DFT results

Ca2Pd3Sb (R-3m) | phonons alone in PBEsol, at 300 K | electron MFP at 300 K 10.8 nm
Zr2ReIn (P4/mmm) | phonons alone in PBEsol, at 300 K | electron MFP at 300 K 11.9 nm
B2 TiOs (Pm-3m) | phonons alone in PBEsol, at 300 K | electron MFP at 300 K 56.0 nm
CaCd3 (Pm-3m) | phonons alone in PBEsol, at 300 K | electron MFP at 300 K 5.8 nm
Ta2WOs (P4/mmm) | phonons alone in PBEsol, at 300 K | electron MFP at 300 K 19.3 nm
Zr2CuSb3 (P-4m2) | phonons alone in PBEsol, at 300 K | electron MFP at 300 K 5.2 nm
CsIr2P2 (I4/mmm) | phonons alone in r2SCAN, at 300 K | electron MFP at 300 K 13.8 nm
PbThTe (I4/mmm) | phonons alone in PBEsol, at 300 K | electron MFP at 300 K 20.4 nm
Hf2CBi (P63/mmc) | phonons alone in r2SCAN, at 300 K | electron MFP at 300 K 6.9 nm
Pd2CuIn (P4/mmm) | phonons alone in PBEsol, at 300 K | electron MFP at 300 K 27.9 nm
LaRh (Pnma) | phonons alone in PBEsol, at 300 K | electron MFP at 300 K 7.0 nm
Cu6Sb (P4/mmm) | phonons alone in PBEsol, at 300 K | electron MFP at 300 K 13.1 nm